DFT results

| crystal | case | functional | remark | mean length of the stretching bonds [Å] |
|---|---|---|---|---|
| amorphous SiO2 surface carrying 4.1 × 10¹⁴ OH/cm² | band of the O-H stretch of hydrogen-bonded OH bonded to Si (the 2nd highest in wavenumber of 3 such; one mode per cell) at the reacting site after the step O-H* + SiMe3(OEt) → O-SiMe2(OEt)* + CH4, 1.5 nm² cell | DFT (PBEsol) | one small patch, and a learned potential made the glass; the product may have lower forms | 1.007 |